Computed values

Within r²SCAN on r²SCAN+rVV10 geometries, a C atom (in C2H5S; bonded to 3 H and C) of reacted EtSH (split into C2H5S (on Si) and H (on O)) on dehydrated amorphous SiO2 surface exposing strained silicon atoms and bearing 1.4 free OH groups per square nanometer (coverage 0.69 per nm²) (remark: one small patch, and a learned potential made the glass; the surface is metastable, as it has a lower form; other products may be lower) is found to have a net Bader charge of the carbon atom in the ground state of 0.02 e, a final-state Bader charge of C, including the core-hole charge of -1.09 e and an extra electrons in the adsorbate's Bader volumes with the core hole relative to the ground state (overestimate of charge transfer) of 0.11.
the gas-phase ion-pair formation e⁻ + AlMe2(NHtBu) → AlMe(NHtBu)⁺ + CH3⁻ + e⁻ was studied in r²SCAN-D4//ωB97X-D3(BJ) (remark: not checked against measurements), where its reaction threshold energy from thermochemistry at 0 K equals 9.31 eV.
the splitting of surface-bound HF into fluorine and hydrogen adatoms on the (0001) face of ruthenium already carrying 3.9 CO per square nanometer (1.02 nm² cell) was studied in rev-vdW-DF2 (remark: not checked against measurements), where its reaction energy with each species adsorbed separately equals -0.56 eV.
An O atom (neighbours Ga at 1.83 Å (which has 4 O), Ga at 1.87 Å (4 O), Zn at 1.97 Å (4 O); 2.59 Å from the defect) at interstitial H (charge 0; as H on metal; nearest metals Zn at 1.9 Å, Ga at 2.7 Å, Ga at 3.0 Å, Ga at 3.2 Å and Zn at 3.4 Å) in amorphous In-Ga-Zn-O (In:Ga:Zn = 1:2:1) was studied in LAK on r²SCAN geometries (remark: a learned potential made the glass; the structure isn't a minimum in HSE06; this form is never the stable one in HSE06), where its s-like net spin within the atom's PAW radius equals 0.004 electrons and its p-projected spin density integrated over the atomic PAW sphere equals 0.031 electrons.